Calculated properties

mercury zinc sulfide (Hg5Zn7S12) (I-4, tetragonal)
functional: r2SCANh
remark: without LO-TO splitting
ω_max(Γ): 333 cm⁻¹